Simulation summary

When TiAuAl2 [P4/mmm] is calculated with HSE06, the elastic constant C13 is 87.90 GPa, the elastic constant C33 is 212.9 GPa, the elastic constant C44 is 78.55 GPa, the Poisson's ratio (Hill average) is 0.271, the longitudinal speed of sound in a polycrystal is 5.428 km/s and the transverse speed of sound in a polycrystal is 3.042 km/s.
We ran PBEsol on Sb$_3$O$_4$Br [#123] and found that its elastic constant C13 is 37.23 GPa, its elastic constant C33 is 85.09 GPa, its elastic constant C44 is 31.95 GPa, its median energy of the optical transitions is 5.019 eV, its Poisson's ratio (Hill average) is 0.268 and its longitudinal speed of sound in a polycrystal is 4.507 km/s.
We ran PBEsol+SOC on InY$_2$RbS$_4$ [#187] and found that its elastic constant C13 is 28.01 GPa, its elastic constant C33 is 89.17 GPa, its elastic constant C44 is 25.38 GPa, its Poisson's ratio (Hill average) is 0.261, its longitudinal speed of sound in a polycrystal is 4.484 km/s and its transverse speed of sound in a polycrystal is 2.552 km/s.
When Ca$_2$SeH$_2$ [#139] is calculated with PBEsol, the elastic constant C13 is 24.64 GPa, the elastic constant C33 is 89.56 GPa, the elastic constant C44 is 21.66 GPa, the Poisson's ratio (Hill average) is 0.259, the longitudinal speed of sound in a polycrystal is 5.290 km/s and the transverse speed of sound in a polycrystal is 3.015 km/s.
We ran PBEsol on ZrAu2Zn [P4/mmm] and found that its elastic constant C13 is 129.9 GPa, its elastic constant C33 is 188.9 GPa, its elastic constant C44 is 76.21 GPa, its Drude plasma energy (mean over directions) is 6.585 eV, its Drude plasma energy (in the basal plane) is 7.154 eV and its resistivity times mean free path, ρλ (mean over directions) is 8.645 10⁻¹⁶ Ω m².
We ran PBEsol on ordered MgSe$_{0.2}$Te$_{0.8}$ [#119] and found that its elastic constant C13 is 33.31 GPa, its elastic constant C33 is 45.28 GPa, its elastic constant C44 is 17.01 GPa, its Poisson's ratio (Hill average) is 0.356, its longitudinal speed of sound in a polycrystal is 3.823 km/s and its transverse speed of sound in a polycrystal is 1.806 km/s.
When ordered Cd$_{0.6}$Mg$_{0.4}$S$_{0.2}$Te$_{0.8}$ [#160] is calculated with PBEsol, the elastic constant C13 is 29.06 GPa, the elastic constant C33 is 68.01 GPa, the elastic constant C44 is 11.45 GPa, the Poisson's ratio (Hill average) is 0.355, the longitudinal speed of sound in a polycrystal is 3.487 km/s and the transverse speed of sound in a polycrystal is 1.654 km/s.
When VTlF$_6$ [#166] is calculated with PBEsol, the elastic constant C13 is 9.23 GPa, the elastic constant C33 is 33.66 GPa, the elastic constant C44 is 4.60 GPa, the Poisson's ratio (Hill average) is 0.326, the longitudinal speed of sound in a polycrystal is 2.366 km/s and the transverse speed of sound in a polycrystal is 1.202 km/s.
When AlZnIr$_2$ [#123] is calculated with rev-vdW-DF2, the elastic constant C13 is 165.2 GPa, the elastic constant C33 is 329.2 GPa, the elastic constant C44 is 128.6 GPa, the Poisson's ratio (Hill average) is 0.288, the longitudinal speed of sound in a polycrystal is 5.057 km/s and the transverse speed of sound in a polycrystal is 2.760 km/s.
We ran PBEsol on Ga2Se5 [I4/m] and found that its elastic constant C13 is 13.15 GPa, its elastic constant C33 is 94.02 GPa, its elastic constant C44 is 19.16 GPa, its Poisson's ratio (Hill average) is 0.154, its longitudinal speed of sound in a polycrystal is 3.299 km/s and its transverse speed of sound in a polycrystal is 2.110 km/s.
We ran PBEsol on LiSr2AgSb2 [P-6m2] and found that its elastic constant C13 is 22.19 GPa, its elastic constant C33 is 50.98 GPa, its elastic constant C44 is 29.29 GPa, its Poisson's ratio (Hill average) is 0.210, its longitudinal speed of sound in a polycrystal is 3.917 km/s and its transverse speed of sound in a polycrystal is 2.373 km/s.
When Al$_2$SiTe [#122] is calculated with r²SCAN, the elastic constant C13 is 42.73 GPa, the elastic constant C33 is 92.86 GPa, the elastic constant C44 is 41.76 GPa, the Poisson's ratio (Hill average) is 0.261, the longitudinal speed of sound in a polycrystal is 5.587 km/s and the transverse speed of sound in a polycrystal is 3.176 km/s.